hybrid DFT (HSE06) predicts that Al substituting for Ga near the a-Al2O3/a-InGaZnO4 interface (1.1 Å into the amorphous InGaZnO4 from interface 1, at a site bonded to 4 O) (remark: one site in one model; the glass itself may hold the carrier; this method missed its lab check) has an ε(+1/0) − E_VBM, a-InGaZnO4 of 0.97 eV, a (+1/0) charge transition level below the CBM of amorphous InGaZnO4 of 1.65 eV, an ε(+1/0) − E_VBM, a-Al2O3 of 0.57 eV and a (+1/0) charge transition level below the CBM of amorphous Al2O3 of 4.86 eV. hybrid DFT (HSE06) predicts that O vacancy with added N near the amorphous SiO2/amorphous InGaZnO4 interface (3.1 Å into the amorphous InGaZnO4 from interface 2) (remark: one site in one model; one charge is only metastable; the glass itself may hold the carrier; the defect moves or rebonds away from this site; includes a wider rearrangement of the stack; an unsure charge correction; its depth differs with its charge; this method missed its lab check) has an ε(+4/+3) − E_VBM, a-InGaZnO4 of 2.79 eV.